When the reaction NO* → N* + O* on Ru(10-11) is calculated with r2SCAN+rVV10//rev-vdW-DF2 (remark: the same calculation in rev-vdW-DF2 missed its lab check), the activation barrier from the adsorbed reactant is 0.19 eV.

When a polar o-phase (Pca21) ZrO2 (010) film with 6 layers of metal ions and vacuum on both sides (polar axis [001], NH occupying surface O sites at a coverage of 1 per 27 Å² on each face) is calculated with r2SCAN+rVV10 (remark: not checked against measurements), the effective coordination number in cation layer 1 (counted from the surface, mean of both faces) is 5.0, the effective coordination number in cation layer 2 (counted from the surface, mean of both faces) is 6.0 and the effective coordination number in cation layer 3 (counted from the surface, mean of both faces) is 6.8.

We ran HSE06 on r2SCAN geometries on a Ga atom (bonded to 4 O; 3.75 Å from the defect) at interstitial H (charge -1; as a hydroxyl; nearest metals In at 2.4 Å, Ga at 2.5 Å, In at 2.5 Å, In at 2.7 Å and Ga at 3.0 Å) in amorphous In-Ga oxide (In:Ga = 1:1) (remark: such values missed their lab check; a learned potential made the glass; metals trap two of the electrons, and in HSE06 such forms are almost never as stable as charge +1; includes a lasting rearrangement of the glass) and found that its quadrupole coupling C_Q of ⁷¹Ga is -23.2 MHz.

When hcp elemental magnesium (r2SCAN-relaxed structure) is calculated with HSE06 + Boltzmann transport with a constant mean free path (remark: not checked against measurements), the transverse orbital magnetoresistance Δρ/ρ (averaged over three axes, with field times mean free path at 100 T nm) is 3.0 %, the transverse orbital magnetoresistance Δρ/ρ (averaged over three axes, with field times mean free path at 1000 T nm) is 68 %, the longitudinal orbital magnetoresistance Δρ/ρ (averaged over three axes, with field times mean free path at 100 T nm) is 1.3 % and the longitudinal orbital magnetoresistance Δρ/ρ (averaged over three axes, with field times mean free path at 1000 T nm) is 27 %.

When the reaction toluidine → C7H8N* + H* (by N-H scission, with the H going to the surface's N; toluidine = p-toluidine) on bare TiN(100) (1.16 nm² cell, gas at 10 Pa) is calculated with transition-state theory on optB88-vdW//r2SCAN+rVV10 (remark: r2SCAN+rVV10 missed its lab check on sticking probabilities; the product can fall back, so it assumes a further step that takes 1 s; with estimated vibrations), the log10 of the net rate per site in s⁻¹, ignoring competing reactions (150 °C) is -8.1, the log10 of the net rate per site in s⁻¹, ignoring competing reactions (250 °C) is -7.3, the log10 of the net rate per site in s⁻¹, ignoring competing reactions (350 °C) is -8.4 and the log10 of the net rate per site in s⁻¹, ignoring competing reactions (450 °C) is -9.2.

When a Ga atom (bonded to 4 O; 2.52 Å from the defect) at an O vacancy (charge +2; the missing O was bonded to 2 In, 1 Ga and 1 Zn; nearest metals Zn at 1.8 Å, Ga at 2.5 Å, In at 2.6 Å, In at 2.7 Å and Zn at 3.5 Å) in a-InGaZnO (In:Ga:Zn = 4:2:3) is calculated with DFT (r2SCAN) (remark: not checked against measurements; a learned potential made the glass; the structure isn't a minimum in HSE06; without the cell's charged background, about 0.2 eV higher per unit of positive charge; with the core hole its sign may differ), the initial-state Ga 1s binding-energy shift (relative to its element's mean in the defect-free film) is -0.07 eV and the initial-state Ga 1s binding-energy shift (relative to the same atom without the defect) is 0.29 eV.

When the reaction of [Fe(H2O)6]³⁺ with C2H3N in water to yield [Fe(C2H3N)(H2O)5]³⁺ and H2O (ligand, in any protonation state: acetonitrile) is calculated with LC-ωPBE-D3(BJ)/SMD//B3LYP-D4 with no outer waters (remark: the same calculation in ωB97M-V/SMD missed its lab check; the method's mean absolute error on like measurements is 8.8 log units), the log10 of the binding constant at 25 °C is -0.8.

We ran transition-state theory on HSE06-D3(BJ)//r2SCAN+rVV10 on the etch step (*Ge)2(*GeCl)GeCl + H2O(g) + H2O(g) → (*Ge)2(*GeCl)Ge(OH) + HCl(g) + H2O(g) (H2O replacing Cl, with a second H2O as the proton's relay) on Ge(100)-(2×1), with one Cl on each dimer atom (1.28 nm² cell) (remark: r2SCAN+rVV10 missed its lab check on barriers; a higher saddle may lie on the way; a lower path may exist; the products lie above the transition state; the saddle may be that of another motion) and found that its log10 of the rate constant of crossing the barrier in s⁻¹ (from the adsorbed state, 25 °C) is -3.3, its log10 of the rate constant of crossing the barrier in s⁻¹ (from the adsorbed state, 250 °C) is 2.9 and its log10 of the rate constant of crossing the barrier in s⁻¹ (from the adsorbed state, 600 °C) is 6.1.

We ran r2SCAN ΔSCF on r2SCAN+rVV10 geometries on a C atom (in C2H7N, which has no bond to the surface; bonded to 3 H and N; one of 2 alike) of reacted Zr(NMe2)4 (split into C6H18N3Zr (on Hf and O) and C2H7N (with H from the slab, with no bond to the surface)) on (-111)-oriented monoclinic HfO2 after surface hydroxylation (2.3 × 10¹⁴ terminal and 2.3 × 10¹⁴ bridging OH groups/cm²) (coverage 0.76 × 10¹⁴ cm⁻²) (remark: its lab check passed, but had no case like this; other products may be lower) and found that its core-level C 1s binding energy (from the vacuum level of the adsorbate-free surface, calibrated to one measured line) is 290.76 eV.

We ran rev-vdW-DF2//r2SCAN+rVV10 on the reaction O-H* + ZrCl4 → O-ZrCl3* + HCl (first ligand exchange) on Si(100)-(2×1), with one OH and one H on each dimer, and every OH on the same side of the row (1.18 nm² cell) (remark: r2SCAN+rVV10 missed its lab check on barriers) and found that its activation barrier (from the adsorbed state) is 0.61 eV, its transition-state energy (relative to the separated reactants) is -0.52 eV, its reverse barrier (from the adsorbed products) is 0.12 eV and its overall barrier (largest rise from any state to a later one, desorption included) is 0.65 eV.

We ran r2SCAN-D4/SMD//B3LYP-D4 with no outer waters on the aqueous ligand substitution [TeOF3(OH)2]⁻ + HF → [TeOF4(OH)]⁻ + H2O (remark: not checked against measurements, and ωB97M-V/SMD's mean absolute error on binding constants is 8.1 log units) and found that its log10 of the equilibrium constant at 25 °C is 3.8.

We ran DFT-LDA on rutile TiO2 with 2 Al for Ti and 1 O vacancy in 8 formula units (lowest arrangement found, (110) film clamped to the lattice of RuO2, space group Cm, the ideal rutile cell's axes a ≤ b, single domain at 0 K and fixed strain) (remark: the same calculation in r2SCAN+rVV10 missed its lab check; the cell is polar, so this may be a frozen ferroelectric's response; undoped rutile TiO2 comes out much too soft) and found that its lowest principal static permittivity is 30.8, its middle principal static permittivity is 33.0 and its highest principal static permittivity is 75.8.

When OH⁻-mediated Si–Si scission of SiH(GeH3)2-SiH3 (a cluster representing SiGe) in aqueous medium (extra explicit waters: 3, etchant: 1 M, mechanism: associative) is calculated with ωB97M-V/C-PCM//B3LYP-D4 (remark: this method missed its lab check), the Gibbs energy barrier at 25 °C (largest rise from the reactants or any minimum reached first) is 50.8 kJ/mol and the log10 of the Eyring rate per bond in s⁻¹ (25 °C, 1 mol/L of etchant) is 3.9.

When the tetragonal P42/nmc phase of Hf0.5Zr0.5O2 with W substituting on 12.5% of the cation sublattice, charge-balanced by vacancies on 6.25% of the cation sites (zero stress, one Zr14Hf12W4O64 special quasirandom structure (SQS)) is calculated with r2SCAN+rVV10 (remark: not checked against measurements; the tetragonal cell is distorted, and is tetragonal only on average), the mean optical permittivity is 5.00.

When a Hf atom (in C6H21HfN3O4Ta; bonded to 3 N and O) of the adsorbed product of the step Ta-O-H* + Hf(NMe2)4 → Ta-O-Hf(NMe2)3* + HNMe2 (earlier: TaCl5 binds at O-H and loses Cl as HCl, then H2O replaces the grafted group's Cl with OH, releasing HCl (four times)) on α-cristobalite SiO2(101) with 4.9 single silanols per nm² (coverage 0.61 per nm²) is calculated with HSE06 ΔSCF on r2SCAN+rVV10 geometries (remark: its lab check passed, but had no case like this; its calibration, in a metal, may not carry over; the product may have lower forms; less sure for a transition metal in a compound), the core-level Hf 4f7/2 binding energy (from the vacuum level of the adsorbate-free surface, calibrated to one measured line) is 20.63 eV.

When pentatungsten trisilicide (W5Si3) (I4/mcm) (Si-rich by 0.2 at.%) is calculated with RPBE + transition-state theory with r2SCAN vibrations (remark: the same calculation in r2SCAN missed its lab check on diffusion in compounds; leaves out a mechanism that could be faster; a lower path may exist), the Arrhenius activation energy at 300 °C of the net-transport (not tracer) diffusivity of Si (in the basal plane) is 4.73 eV, the log10 of the net-transport (not tracer) diffusivity of Si in cm²/s at 100 °C (in the basal plane) is -66.2, the log10 of the net-transport (not tracer) diffusivity of Si in cm²/s at 300 °C (in the basal plane) is -43.9 and the log10 of the net-transport (not tracer) diffusivity of Si in cm²/s at 400 °C (in the basal plane) is -37.8.

We ran r2SCAN-D4//PBE0-D3(BJ) on the gas-phase reaction GaCl(NH2)2 → Ga(NH2)2 + Cl (remark: not checked against measurements) and found that its bond dissociation enthalpy at 298 K is 436.8 kJ/mol.

When MoCl5 adsorbed on a full inhibitor layer of 1,3-dimethylimidazol-2-ylidene (bound by IMe → C5H7N2* + ½ H2; 2.6 per nm²) on clean molybdenum (110) surface (A = 1.54 nm² per cell) is calculated with r2SCAN+rVV10, the shortest distance from the molecule's Cl to the surface's Mo is 2.51 Å, the shortest distance from the molecule's Mo to an inhibitor's C is 2.18 Å, the height of the precursor's Mo above the undisturbed layer's top heavy atom is -0.3 Å and the net Bader charge of the adsorbed molecule is -1.60 e.

We ran rev-vdW-DF2 on the elementary step cyclo[CH(SiCl2)CHCHCHCH]* ⟶ cyclo[CH(SiCl)CHCHCHCH]* + Cl* on the Ni-terminated (100) facet of δ-Ni2Si in the cell setting b < a < c (remark: this method missed its lab check) and found that its activation barrier from the adsorbed reactant is 0.28 eV.

We ran hybrid DFT (HSE06) on I on S's site in free-standing monolayer 1T-SnS2 (remark: such values missed their lab check) and found that its transition level above valence band (+1/0) is 2.01 eV, its transition level below conduction band (+1/0) is 0.51 eV and its transition level relative to the vacuum level (+1/0) is -5.43 eV.

When gaseous TiHF2 (name: difluorohydridotitanium) is calculated with B2GP-PLYP-D3(BJ)//ωB97X-D3(BJ) (remark: not checked against measurements), the vertical ionization energy is 9.40 eV, the adiabatic ionization energy is 8.99 eV, the vertical electron affinity is 0.82 eV, the adiabatic electron affinity is 1.06 eV and the anion vertical detachment energy is 1.34 eV.

We ran scalar-relativistic r2SCAN on an isolated pair of neutral Ti and I atoms (lowest electronic state found, spin-unrestricted) and found that its expectation value of S² (0.25 Å apart) is 1.00, its expectation value of S² (0.3 Å apart) is 1.76, its expectation value of S² (0.35 Å apart) is 0.97, its expectation value of S² (0.4 Å apart) is 0.75, its expectation value of S² (0.45 Å apart) is 0.76 and its expectation value of S² (0.5 Å apart) is 0.76.

When water-solvated Ge(GeH3)(OH)2-H (reactant, before attack at the bond written as a dash) is calculated with ωB97M-V/SMD//B3LYP-D4, the Ge-H Wiberg bond order (bond to the leaving group) is 0.93, the intrinsic atomic orbital charge on the central Ge is 1.05 e, the intrinsic atomic orbital charge on the leaving H is -0.10 e, the HOMO energy is -9.793 eV and the LUMO energy (may be a diffuse state) is 1.009 eV.

When a Ru atom occupying a Si lattice site in tungsten silicide (WSi2) (I4/mmm) is calculated with optB86b-vdW on r2SCAN geometries (remark: not checked against measurements; may not be converged with the cell's size), the solution energy (against bulk Ru and bulk Si) is 2.94 eV.

We ran PBE0-D3(BJ)//ωB97X-D3(BJ) on the gas-phase dissociative electron attachment e⁻ + Co(tBu-dad) → Co + tBu-dad⁻ (tBu-dad: 1,4-di-tert-butyl-1,4-diazabutadiene) (remark: not checked against measurements; a ground state's spin is unsure) and found that its thermochemical threshold energy at 0 K is 1.81 eV.

We ran r2SCAN+rVV10 on a P4mm BaTiO3(001) slab between two RuO2-terminated SrRuO3(001) electrodes held at the same potential (17 cation planes thick, ending in BaO, cubic perovskite SrRuO3 strained to fit the film, abrupt single-domain model, with La in place of all the outermost cations at its top interface, polarized away from the top interface, reached by spontaneous reversal from the opposite polarity, planes counted from the interface that the polarization points away from) (remark: not checked against measurements) and found that its mean cation Bader charge in cation plane 1 is 2.16 e, its mean cation Bader charge in cation plane 2 is 2.30 e, its mean cation Bader charge in cation plane 3 is 1.56 e, its mean cation Bader charge in cation plane 4 is 2.29 e, its mean cation Bader charge in cation plane 5 is 1.56 e and its mean cation Bader charge in cation plane 6 is 2.29 e.

When a Zn atom (neighbours O at 1.97, 1.98, 1.99, 2.20 and 2.33 Å; nearest metal Ga at 2.90 Å; 4.15 Å from the defect) at an O vacancy holding one H (charge 0; as H on metal; the missing O was bonded to 2 Ga and 1 Zn; nearest metals Ga at 1.7 Å, Ga at 1.8 Å, Zn at 2.4 Å, Ga at 2.9 Å and Ga at 3.1 Å) in Ga-Zn-O in the amorphous phase (Ga:Zn at. ratio 5:1) is calculated with HSE06 on r2SCAN geometries (remark: a learned potential made the glass; this form is never the stable one in HSE06), the net s spin on the atom (in its PAW sphere) is 0.002 electrons, the net p spin on the atom (in its PAW sphere) is 0.002 electrons and the net d spin on the atom (in its PAW sphere) is 0.001 electrons.

When solute Al atoms in molybdenum mononitride (MoN) (Pnma) (Δμi ≤ 0 and vacancy E_f ≥ 0 as the only bounds on the rich limits, no limits from other compounds) is calculated with optB86b-vdW on r2SCAN geometries (remark: the same calculation in r2SCAN missed its lab check; the perfect host can distort, which makes this less sure; this route is in doubt), the equilibrium activation energy of diffusion by Mo vacancies, from its most stable site (Mo-rich) is 3.62 eV and the equilibrium activation energy of diffusion by Mo vacancies, from its most stable site (N-rich) is 2.55 eV.

We ran ωB97M-V/C-PCM//B3LYP-D4 on the aqueous cleavage of the Ge-Ge bond of GeH2(GeH3)-GeH3 (a cluster model of germanium) by HF with HCl (3 further explicit waters, etchant at 1 mol/L, its parts already together, an alternative to the lowest path found, dissociative path) (remark: this method missed its lab check; rough, as a constrained structure stands in for a saddle; ωB97M-V's barriers for Ge and SiGe are far above those from measured etch rates) and found that its Gibbs energy barrier at 25 °C (largest rise from the reactants or any minimum reached first) is 189.1 kJ/mol.

When a single gas-phase pair of neutral Ar and W atoms (energies in the center-of-mass system, classical scattering by the repulsive branch of the lowest state identified) is calculated with scalar-relativistic CCSD(T) (remark: not checked against measurements), the momentum-transfer cross section (at 100 eV) is 4.30 Å², the momentum-transfer cross section (at 300 eV) is 2.63 Å², the momentum-transfer cross section (at 1000 eV) is 1.41 Å² and the momentum-transfer cross section (at 3000 eV) is 0.725 Å².

When the aqueous oxidation of the Si-Si bond of Si(OH)F-Si on an edge of a ten-atom cage cut from silicon and capped with H, as on a (100) face (a cluster model of silicon) by peracetic acid (3 further explicit waters, etchant at 1 mol/L, multistep oxidation) is calculated with PBE0-D3(BJ)/SMD//B3LYP-D4 (remark: this method missed its lab check), the Gibbs energy of the reactant complex relative to the separated reactants (25 °C) is 13.1 kJ/mol, the Gibbs energy of the first transition state relative to the separated reactants (Si-O forms and H transfer, 25 °C) is 49.2 kJ/mol, the Gibbs energy of the intermediate relative to the separated reactants (adduct, 25 °C) is 41.1 kJ/mol, the Gibbs energy of the second transition state relative to the separated reactants (Si-O forms, Si-Si breaks, O-O breaks and H transfer, 25 °C) is 62.0 kJ/mol and the Gibbs energy of the product complex relative to the separated reactants (25 °C) is -484.9 kJ/mol.

When ion-pair production in the gas phase (e + SiClBr → SiBr⁺ + Cl⁻ + e) is calculated with CCSD(T)//ωB97X-D3(BJ) (remark: not checked against measurements), the thermochemical threshold energy at 0 K is 8.08 eV.